Simulation summary

In the lab, YGa2 (P6/mmm) shows a band gap of 0 eV (C32, a metal, no gap). With DFT-r2SCAN, we obtain for YGa2 (P6/mmm) a theoretical E_g of 0.0 eV.
With GW (G0W0@r²SCAN), we obtain for SrLiAs (P-6m2) a theoretical E_g of 1.4 eV.